## monoclinic Cu<sub>2</sub>TiTe<sub>3</sub> (space group P2<sub>1</sub>/m)
r2SCAN+SOC results
DOS within ~0.4 eV of E<sub>F</sub>: 0.273 states/eV per atom

## trigonal Ta<sub>5</sub>CdSe<sub>12</sub> (space group P3), near configuration
r2SCAN+D3(BJ) results
remark: doubtful: it includes the strain energy of another functional's geometry
pair binding energy (negative = bound): -0.237 eV

## Sc5Ru4In (space group P4/mmm), (101) surface, 12.6 Å film
vdW-DF2 results
DOS within ~0.2 eV of E<sub>F</sub>: 0.742 states/eV per atom

## monoclinic BaCuBiTe<sub>3</sub> (space group P2<sub>1</sub>/m)
DFT-HSE06 results
min. internuclear distance: 2.643 Å

## tetragonal CoPt<sub>4</sub>Pd (space group P4/mmm)
DFT-r2SCAN results
DOS within ~0.4 eV of E<sub>F</sub>: 1.131 states/eV per atom
spin polarization around the Fermi energy: -27.61 %
maximum atom-resolved spin moment: 2.252 μ_B

## RuPt3 (space group P4/mmm), (110) surface, 7.7 Å film
DFT-r2SCAN results
surface energy γ: 2.39 J m⁻²

## rhombohedral In<sub>2</sub>Al<sub>2</sub>BAs<sub>5</sub> (space group R3m), Hf replacing In (Hf<sub>In</sub>) (site 2 of 2), 1 of 8 replaced
r2SCAN+rVV10 results
remark: doubtful
ΔE<sub>sub</sub>: 0.19 eV

## hexagonal Mg<sub>14</sub>NbGa (space group P-6m2)
PBEsol+DMFT results
maximum long-time d-shell magnetic moment in the paramagnetic phase: 0.513 μ_B
largest instantaneous d-shell magnetic moment: 2.000 μ_B

## Ti2TaMo6 (space group C2/m), (010) surface, 6.6 Å film
DFT-HSE06 results
calculated E<sub>gap</sub>: 0.00 eV

## orthorhombic BaSnS<sub>3</sub> (space group Pnma), (001) slab, 14.5 Å thick layer
DFT-r2SCAN results
IP: 4.95 eV

## triclinic CsCuAs (space group P-1)
DFT-HSE06 results
DOS within ~0.4 eV of E<sub>F</sub>: 0.458 states/eV per atom

## MgCd2Cu (space group Fmmm)
vdW-DF results
DOS within ~0.4 eV of E<sub>F</sub>: 0.282 states/eV per atom

## tetragonal YNi<sub>2</sub>Al<sub>2</sub> (space group I4/mmm)
r2SCAN+rVV10 results
DOS within ~0.2 eV of E<sub>F</sub>: 0.620 states/eV per atom

## trigonal KAgRuF<sub>6</sub> (space group P312), neutral interstitial He (He<sub>i</sub>), cell size N<sub>atoms</sub> = 27
DFT (LDA) results
total spin moment per cell: 6 μ_B

## rhombohedral FeCu<sub>2</sub>Al<sub>4</sub> (space group R-3m)
PBEsol+DMFT results
calculated E<sub>gap</sub>: 0.00 eV

## BaPdAs, (11-20) film, t ≈ 9 Å, outermost Pd atoms replaced with Pt
DFT-PBEsol results
work function: 3.40 eV